Computed values

With RPBE, we obtain for a (0001)-oriented ZrBeB surface [P-6m2, hexagonal] (slab: large) an adsorption energy of O by RPBE of -3.304 eV.